[transition-state theory on HSE06-D3(BJ)//r2SCAN+rVV10] a-HfO2 (6.7 OH/nm²), reaction O-H* + Hf(NMe2)4 → O-Hf(NMe2)3* + HNMe2 (Hf(NMe2)4 = tetrakis(dimethylamido)hafnium) at a full inhibitor layer of butanoic acid (bound by nPrCOOH + OH* → C4H7O2* + H2O; 5.0 per nm²), less one molecule per cell,, 1.19 nm² cell, gas at 10 Pa (remark: not checked against measurements; a surface atom is drawn up, over an unknown barrier; an unconfirmed saddle; one patch of a glass that a learned potential made; the top may be a constrained point on the way into the layer; with estimated vibrations): activation energy for reaction out of the adsorbed state from the Arrhenius equation at 250 °C = 1.36 eV, log10 k_fwd (k_fwd in s⁻¹, adsorbed reactant) at 250 °C = -3.9, lg(k_rev/s⁻¹), T = 250 °C = 5.7, base-10 logarithm of the reactive sticking coefficient, 250 °C = -15.4